First-principles data

Calculations on a Ru atom (in a molecule with no bond to the surface; bonded to 10 C) of intact adsorbed Ru(EtCp)2 on β-Si3N4 (0001) with surface densities of 6.0 nm⁻² for NH2 and 6.0 nm⁻² for NH (coverage 0.67 per nm²) with r2SCAN+rVV10 yield a distance from Ru to its nearest bonded C neighbour of 2.17 Å, a maximum Ru–C bond length of 2.19 Å and a Δz above the uppermost heavy atom of the adsorbate-free surface of 3.7 Å.